Calculated properties

Q: What does r²SCAN give for Ti at the Σ9 (114)[1-10] symmetric tilt grain boundary in fcc Cu (substituting for Cu 0.6 Å from the boundary plane, one solute atom per 1.08 nm²) (remark: this method missed its lab check)?
A: The energy of the segregated solute minus that of the solute on a substitutional site in bulk Cu is 0.08 eV.